Computed values

We ran PBE0-D3(BJ)/SMD//B3LYP-D4 on the aqueous cleavage of the Ge-Si bond of Ge(OSiH3)2(SiH3)-SiH3 (a cluster model of SiGe under its native oxide) by F⁻ (3 further explicit waters, etchant at 1 mol/L, associative path) (remark: this method missed its lab check; no saddle was found, so a constrained structure stands in for it) and found that its ΔG_TS1 relative to the sum of the isolated reactants (Ge–F bond making, T = 25 °C) is 51.6 kJ/mol.

When the aqueous hydrolysis of the Si-N bond of SiF₃-NHSiH₃ (Si3N4 cluster model) assisted by ethylenediamine (EDA) (3 additional explicit H₂O, etchant at 1 mol L⁻¹, associative reaction path) is calculated with ωB97M-V/C-PCM//B3LYP-D4 (remark: this method missed its lab check; no saddle was found, so a constrained structure stands in for it; in ωB97M-V/SMD it lies below a neighboring minimum, so is no barrier from that side), the ΔG_TS1 relative to the sum of the isolated reactants (Si–O bond making, T = 25 °C) is 22.3 kJ/mol.